Simulation summary

formula	functional	G_VRH [GPa]	VRH-averaged elastic modulus E [GPa]	polycrystalline Poisson's ratio ν (Hill average)	longitudinal sound velocity vl (polycrystalline) [km/s]	transverse sound velocity vt of the polycrystalline aggregate [km/s]
monoclinic strontium acetylide	DFT (r2SCAN)	16.19	43.69	0.349	4.672	2.249